First-principles data

compound, case, method, total spin magnetic moment of the cell [μB], largest local spin magnetic moment μ_spin [μB]
scheelite ScVO₄, "neutral O vacancy (Vac_{O}), 24-atom host supercell", PBEsol, 2, 0.844